monoclinic CsRbCuP (space group P21/m, #11) by r2SCAN+rVV10 -> first-neighbor distance r(Cu–P) 2.22 angstrom, first-neighbor distance r(Rb–P) 3.47 angstrom, first-neighbor distance r(Cs–Cu) 3.52 angstrom
skutterudite SrOs4Sb12 by r²SCAN -> ω_p 1.99 eV, rms electron group velocity at E_F 2.09 ×10⁵ m/s, figure of merit ρ_0λ 31.2 ×10⁻¹⁶ Ω m²
trigonal AcCrGeO6 (space group P-31c, #163) by r2SCAN+U -> first-neighbor distance r(Cr–O) 1.86 angstrom, first-neighbor distance r(Ge–O) 1.88 angstrom, first-neighbor distance r(Ac–O) 2.54 angstrom
monoclinic Ba2Cu2US5 (space group C2/m, #12) by r²SCAN -> Ba 5p electron count per atom (filled states) 6.0, Ba 5p-band center vs. VBM (occupied states) -13.39 eV, Cu 3d electron count per atom (filled states) 9.7, Cu 3d-band center vs. VBM (occupied states) -2.43 eV, U 6d electron count per atom (filled states) 2.5, U 5f electron count per atom (filled states) 2.9
trigonal La3SbTe2 (space group P-3m1, #164) by HSE06 -> computed band gap E_g 0.0 eV
rhombohedral KNa2NpCl6 (space group R3, #146) by r2SCAN+rVV10 -> hull distance 60 meV per atom, E_coh 3.88 eV/atom, theoretical density 3.15 g cm⁻³, DFT+SOC formation energy -2.262 eV/atom
rhombohedral C9H12F9OP (space group R3c, #161) by r2SCAN+rVV10 -> C 2p electron count per atom (filled states) 2.6, C 2p-band center vs. VBM (occupied states) -4.85 eV, H 1s electron count per atom (filled states) 0.7, H 1s-band center vs. VBM (occupied states) -4.73 eV, P 3p electron count per atom (filled states) 1.9, P 3p-band center vs. VBM (occupied states) -4.41 eV
barentsite (Na7Al(CO3)2(HCO3)2F4) by r²SCAN -> DOS effective mass m_d* of the conduction band 0.60 m0, effective density of states in the conduction band at 300 K 1.2e+19 cm⁻³, splitting between the lowest and second-lowest conduction bands 0.33 eV, m_h* 42 m0, valence band DOS mass 20 m0, effective density of states in the valence band at 300 K 2.3e+21 cm⁻³